Computed values

PET-OMAD-S (machine-learned potential) predicts that Ti2V2CN (space group #12) (+1% biaxial strain in the (001) plane) has an energy relative to the unstrained structure of 3.338 meV atom⁻¹ and a mean biaxial stress (tension positive) of 4.626 GPa.
LDA predicts that Al3SbAs2 (space group P3m1) (-4.5% biaxial strain in the (0001) plane, other dimensions held) has an energy relative to the unstrained structure of 55.73 meV atom⁻¹ and a mean biaxial stress (tension positive) of -8.990 GPa.
PET-OMat-S (machine-learned potential) predicts that Cd4S2SeTe (space group Cm) (-3% biaxial strain in the (001) plane) has an energy relative to the unstrained structure of 10.61 meV atom⁻¹ and a mean biaxial stress (tension positive) of -1.970 GPa.
CHGNet 0.3.0 (machine-learned potential) gives W3MoO12 (space group Pmmm) (-0.5% uniaxial strain along [100]) an energy relative to the unstrained structure of 0.518 meV atom⁻¹ and an axial stress under uniaxial loading (tensile positive) of -2.336 GPa.